{"formula": "AlN", "sg": "P6_3mc, no. 186", "case": "ordered substitutional alloy with Sc occupying 1/6 of the Al sites, wurtzite phase, neutral Al5ScN6 cell with P31m symmetry, under uniaxial tensile stress in the [0001] direction", "xc": "r2SCAN meta-GGA", "length of the most stretched Al–N bond at 0% tensile strain [Å]": 1.899, "length of the most stretched Al–N bond at 1% tensile strain [Å]": 1.907, "length of the most stretched Al–N bond at 2.5% tensile strain [Å]": 1.922, "length of the most stretched Al–N bond at 5% tensile strain [Å]": 1.953, "length of the most stretched Al–N bond at 7.5% tensile strain [Å]": 1.991, "length of the most stretched Al–N bond at 10% tensile strain [Å]": 2.039}